Calculated properties

Q: What does r2SCAN give for the Σ5 (310)[001] symmetric tilt coincidence-site-lattice boundary in CsCl-type RuAl with Mo occupying the Ru site (on a Ru site at a distance of 1.2 Å from the grain boundary plane, 1 solute atom per 0.84 nm² of boundary) (remark: not checked against measurements)?
A: The energy of the segregated solute minus that of the solute on a substitutional site in bulk RuAl is 0.02 eV.

Task: estimate the r2SCAN result for S_Al substitutional defect at the coincidence-site interface of RuAl(110) and TiN(111) with N termination of TiN (1 solute per 1.64 nm², 13:21 surface unit cell match, twist angle 11.3°, TiN strain 1.7% and -1.2%) (remark: not checked against measurements; an idealized interface, with no sites tried inside the TiN).
Answer: energy change on moving the solute from a substitutional site in bulk RuAl to the most stable segregation site -0.25 eV